DFT results

Within r²SCAN+SOC, valence-band holes in La2MoO6 [I41/acd, #142] is found to have a thermopower at 300 K for a doping level of 1e+18 cm⁻³ of 757 μV/K, a thermopower at 300 K for a doping level of 1e+19 cm⁻³ of 559 μV/K, a thermopower at 300 K for a doping level of 1e+20 cm⁻³ of 361 μV/K and a thermopower at 300 K for a doping level of 1e+21 cm⁻³ of 168 μV/K.